Simulation summary

## C4Br2F6Te (C2/c, #15), at 4.5 GPa
CAM-B3LYP+SOC results
calculated minimum direct energy gap: 6.043 eV

## CsKInBi (R3m, #160)
DFT (LDA) results
atomic volume: 39 A^3/atom

## LaPd2 (Fd-3m)
DFT (LDA) results
atomic volume: 19 A^3/atom

## KClF6 (R-3m), +1.6% biaxial strain in the (11-20) plane, other dimensions held
DFT-HSE06 results
calculated minimum direct energy gap: 4.565 eV
energy difference ΔE with respect to the unstrained lattice: -0.056 meV per atom
mean in-plane stress σ_∥ (positive = tensile): 0.501 GPa

## Ag5Te2Cl (C2/m)
PBE0-1/3 results
calculated electronic band gap: 3.3 eV

## Pb2SnSTe2 (I4/mmm, #139)
DFT-r2SCAN results
calculated minimum direct energy gap: 0.426 eV

## CePdAs2 (P4/nmm, #129)
PET-OMat-S (machine-learned potential) results
atomic volume: 20 A^3/atom

## C12H12S4 (P2_1/c, #14), at 4 GPa
r2SCAN+D3(BJ) results
electron effective mass m*: 5.32 m_e

## NbTaInC (P-3m1, #164)
SevenNet-l3i5 (machine-learned potential) results
remark: without LO-TO splitting
maximum zone-center phonon frequency (no LO-TO splitting): 586 cm^-1

## HZn2PSe5 (P-1, #2)
mBJ results
remark: doubtful
electron effective mass m*: 1.61 m_e

## double perovskite MgLa2GeO6
WC results
calculated minimum direct energy gap: 4.524 eV

## Co3Ni4 (I4/mmm, #139), +2.4% uniaxial strain along [001]
PET-OMat-S (machine-learned potential) results
energy difference ΔE with respect to the unstrained lattice: 3.254 meV per atom
uniaxial stress σ (positive in tension): 4.078 GPa

## ordered Ba2Sn0.75Ge0.25P2 (P1, #1), -2.4% biaxial strain in the (001) plane
PET-OMat-S (machine-learned potential) results
atomic volume: 31 A^3/atom

## ordered ZnSe0.125Te0.875 (Fmm2, #42)
DFT-r2SCAN results
density ρ: 5.589 g cm⁻³
⟨d_NN⟩: 2.588 angstrom
lattice parameter along the a axis: 8.567 angstrom
cell parameter along the b axis: 17.13 angstrom
lattice parameter c: 12.11 angstrom
average Zn-site bond length (4 nearest neighbors): 2.623 angstrom

## C4H6 (C2/m), -2.25% biaxial strain in the (001) plane, other dimensions held
r2SCAN+D3(BJ) results
remark: doubtful
calculated electronic band gap: 5.2 eV

## Nb2Pt2S6TeSe (Cm)
DFT-HSE06 results
DOS within ~0.4 eV of E_F: 0.257 states/eV per atom

## FeCoPt6 (I4/mmm)
SevenNet-0 (machine-learned potential) results
atomic volume: 15 A^3/atom

## FePtNi4 (Cmmm, #65), +4.5% biaxial strain in the (100) plane, other dimensions held
DFT-r2SCAN results
DOS within ~0.2 eV of E_F: 0.783 states/eV per atom
spin polarisation in the vicinity of the Fermi level: -59.99 %
highest spin magnetic moment among all atomic sites: 3.344 μB
mean in-plane stress σ_∥ (positive = tensile): 16.28 GPa

## BaSr2Mg3O6 (C2, #5)
DFT-HSE06 results
calculated minimum direct energy gap: 4.803 eV
direction-averaged hole mass m_h (harmonic mean): 2.760 m_e

## SbAs3Te6 (P2_1/m, #11)
DFT-HSE06 results
lattice parameter along the a axis: 11.88 angstrom
cell parameter along the b axis: 4.072 angstrom
lattice parameter c: 13.76 angstrom
density ρ: 5.737 g cm⁻³
⟨d_NN⟩: 2.715 angstrom
cell angle beta (conventional cell): 104.7 degrees

## YLuCu2Si2 (P-6m2, #187)
DFT-PBEsol results
formation enthalpy: -0.7 eV/atom

## Th4N2As2SO (C222, #21)
DFT-HSE06 results
formation enthalpy: -1.9 eV/atom

## Ti2Pd2GaSb (Pmm2, #25)
PET-OMat-S (machine-learned potential) results
relative energy E_rel (reference: I-42d ordering): 12.16 meV per atom

## mitrofanovite Pt3Te4 (R-3m, #166)
DFT (LDA) results
remark: doubtful: it includes the strain energy of another functional's geometry
formation enthalpy: -0.3 eV/atom